{"compound": "Pb₃SeO₆", "space_group": "R3̄", "system": "on the lattice of Ba3SeO6", "method": "r²SCAN+rVV10", "harmonic average of the effective mass of holes over crystal directions [m₀]": 0.941}
{"compound": "AcLi₂NaP₂", "space_group": "P3̄m1", "method": "DFT (PBEsol)", "harmonic average of the effective mass of holes over crystal directions [m₀]": 0.436, "Hill-averaged shear modulus G_H [GPa]": 42.28, "aggregate Young's modulus Y (VRH) [GPa]": 100.2, "C11 [GPa]": 113.5, "C12 [GPa]": 25.60}